Simulation summary

one adsorbed Ir atom at an A-type step (square microfacet) of Ir(111) with an alternating Ir–Co step edge; GGA-PBEsol (remark: the adatom is metastable, as it's lower once it enters or rearranges the surface; the added element's arrangement is assumed); nearest-neighbor Ir distance at the step foot 2.50 angstrom; Bader charge at the step's foot -0.12 e; magnitude of the Hirshfeld-partitioned spin moment at the step foot 0.28 Bohr magnetons
single Co adatom on Ru(0001) covered by one pseudomorphic Ir layer; r2SCAN+rVV10 (remark: the added element's arrangement is assumed); distance to the closest Ir atom at the transition state for the easiest surface hop 2.39 angstrom; height h at the TS of the most favorable hop, above the top atom of the clean surface 1.94 angstrom; Bader charge at the transition state of the lowest-barrier hop 0.48 e; absolute Hirshfeld spin moment of the adatom at the saddle point of the easiest hop 2.26 Bohr magnetons